First-principles data

Ga₂Ag₂ScSr (P3̄m1) (+0.75% axial strain in the [0001] direction) was studied in r²SCAN-L, where its volume equals 22.4 Å³ per atom.

Sn₂FeMgO₆ (R3) was studied in DFT-HSE06, where its largest spin moment on one atom equals 3.729 μB.

Within DFT-HSE06, Ru₆TiGe₆ (P6/mmm) is found to have a density of states within about 0.4 eV of the Fermi level of 0.342 states/eV per atom, a spin polarisation near the Fermi level of -28.45 % and a largest spin moment on one atom of 0.681 μB.

Al₃CuNiPdY₃ (P6̄) was studied in DFT-PBEsol, where its energy of formation equals -0.66 eV per atom.